DFT results

r2SCAN+U predicts that MnRbF4 [P21/c, monoclinic] has a mean Bader basin volume (Rb) of 24.8 Å³, a mean Bader basin volume (Mn) of 7.8 Å³ and a mean Bader basin volume (F) of 14.9 Å³. r²SCAN gives Pd2LuEu [P4/mmm, tetragonal] a mean Bader basin volume (Eu) of 20.2 Å³, a mean Bader basin volume (Lu) of 14.5 Å³ and a mean Bader basin volume (Pd) of 26.1 Å³. r²SCAN gives ZnCuV [I4mm, tetragonal] a mean Bader basin volume (V) of 11.8 Å³, a mean Bader basin volume (Cu) of 13.7 Å³ and a mean Bader basin volume (Zn) of 13.8 Å³. r²SCAN gives ZnBiF6 [P-31c, trigonal] a mean Bader basin volume (Bi) of 14.8 Å³, a mean Bader basin volume (Zn) of 8.3 Å³ and a mean Bader basin volume (F) of 15.3 Å³. r²SCAN predicts that ZnCo3Mg2 [R-3m, rhombohedral] has a mean Bader basin volume (Mg) of 5.9 Å³, a mean Bader basin volume (Co) of 18.1 Å³ and a mean Bader basin volume (Zn) of 16.9 Å³. r²SCAN gives Ag3Y3La2 [Immm, orthorhombic] a mean Bader basin volume (La) of 32.3 Å³, a mean Bader basin volume (Y) of 19.1 Å³ and a mean Bader basin volume (Ag) of 31.7 Å³. r²SCAN gives Fe5Ta4Ti [P4/mmm, tetragonal] a mean Bader basin volume (Ti) of 10.1 Å³, a mean Bader basin volume (Ta) of 14.6 Å³ and a mean Bader basin volume (Fe) of 14.6 Å³. r²SCAN predicts that Pa4Li3KO12 [Im-3, cubic] has a mean Bader basin volume (K) of 16.2 Å³, a mean Bader basin volume (Li) of 3.7 Å³, a mean Bader basin volume (Pa) of 15.7 Å³ and a mean Bader basin volume (O) of 15.5 Å³. r2SCAN+rVV10 gives TaO2F5 [Imm2, orthorhombic] a mean Bader basin volume (Ta) of 9.2 Å³, a mean Bader basin volume (O) of 15.4 Å³ and a mean Bader basin volume (F) of 15.7 Å³. r²SCAN predicts that RuGa2 [Fddd] has a mean Bader basin volume (Ru) of 17.2 Å³ and a mean Bader basin volume (Ga) of 12.4 Å³. r2SCAN+rVV10 predicts that CH3O4PZn [R-3, rhombohedral] has a mean Bader basin volume (Zn) of 8.8 Å³, a mean Bader basin volume (H) of 4.5 Å³, a mean Bader basin volume (C) of 9.5 Å³, a mean Bader basin volume (P) of 3.5 Å³ and a mean Bader basin volume (O) of 14.2 Å³. r2SCAN+rVV10 predicts that Rb3Li2PbCl9 [P-3m1] has a mean Bader basin volume (Rb) of 28.6 Å³, a mean Bader basin volume (Li) of 3.6 Å³, a mean Bader basin volume (Pb) of 16.1 Å³ and a mean Bader basin volume (Cl) of 32.2 Å³. r2SCAN+rVV10 predicts that LaCs3P2S8 [P21, monoclinic] has a mean Bader basin volume (Cs) of 37.2 Å³, a mean Bader basin volume (La) of 21.0 Å³, a mean Bader basin volume (P) of 9.9 Å³ and a mean Bader basin volume (S) of 31.7 Å³. r2SCAN+rVV10 predicts that Bi5Sn2Ba5 [C2/m, monoclinic] has a mean Bader basin volume (Ba) of 31.0 Å³, a mean Bader basin volume (Sn) of 35.3 Å³ and a mean Bader basin volume (Bi) of 49.0 Å³. r²SCAN gives Sr2InTaO6 [I4/m] a mean Bader basin volume (Sr) of 16.4 Å³, a mean Bader basin volume (In) of 11.0 Å³, a mean Bader basin volume (Ta) of 8.8 Å³ and a mean Bader basin volume (O) of 13.6 Å³. r2SCAN+rVV10 gives Sc2At2Cl [C2/m] a mean Bader basin volume (Sc) of 17.1 Å³, a mean Bader basin volume (At) of 50.0 Å³ and a mean Bader basin volume (Cl) of 29.7 Å³. r2SCAN+rVV10 gives RhTb7I12 [R-3, rhombohedral] a mean Bader basin volume (Tb) of 19.0 Å³, a mean Bader basin volume (Rh) of 36.3 Å³ and a mean Bader basin volume (I) of 47.2 Å³. r2SCAN+rVV10 gives YLa2Cs3Se6 [C2/m, monoclinic] a mean Bader basin volume (Cs) of 38.4 Å³, a mean Bader basin volume (La) of 22.4 Å³, a mean Bader basin volume (Y) of 15.8 Å³ and a mean Bader basin volume (Se) of 39.6 Å³. r²SCAN gives PtSc6Ge2Se3 [C2/m, monoclinic] a mean Bader basin volume (Sc) of 11.3 Å³, a mean Bader basin volume (Pt) of 31.4 Å³, a mean Bader basin volume (Ge) of 30.3 Å³ and a mean Bader basin volume (Se) of 29.8 Å³. r²SCAN predicts that BaCo2Ga2 [Fddd] has a mean Bader basin volume (Ba) of 26.0 Å³, a mean Bader basin volume (Co) of 17.1 Å³ and a mean Bader basin volume (Ga) of 20.2 Å³. r²SCAN predicts that Zr4C2Te [R-3m, rhombohedral] has a mean Bader basin volume (Zr) of 16.5 Å³, a mean Bader basin volume (C) of 15.7 Å³ and a mean Bader basin volume (Te) of 28.3 Å³. r2SCAN+U gives PuCs2B2O7 [C2/c, monoclinic] a mean Bader basin volume (Cs) of 35.7 Å³, a mean Bader basin volume (Pu) of 14.3 Å³, a mean Bader basin volume (B) of 1.8 Å³ and a mean Bader basin volume (O) of 17.0 Å³. r²SCAN predicts that AuPdF6 [P-1, triclinic] has a mean Bader basin volume (Pd) of 10.7 Å³, a mean Bader basin volume (Au) of 17.6 Å³ and a mean Bader basin volume (F) of 13.5 Å³. r²SCAN gives Cu3Rh2Sr2 [C2/m, monoclinic] a mean Bader basin volume (Sr) of 19.6 Å³, a mean Bader basin volume (Rh) of 22.9 Å³ and a mean Bader basin volume (Cu) of 17.9 Å³.